Calculated properties

compound & space group & method & result \\
\hline
Sc₃IrSi₃ & #62 & DFT-r2SCAN & average energy of a set of vacancies 2.05 eV \\
CuIn3Sb2Te2 & P-4m2 & DFT-HSE06 & atomic volume 32.8 Å^3/atom \\